First-principles data

unmodified nickel (111), ordered monolayer of the phosphonic acid C6H7O3P (R-PO(OH)2 → RPO3* + H2, R = phenyl), 4.81 molecules per nm², 2 per cell by r2SCAN+rVV10 on rev-vdW-DF2 geometries (remark: not checked against measurements; uncertain by about 0.2 μB) -> m_spin(coated FM slab) − m_spin(uncoated FM slab) 0.2 μB per molecule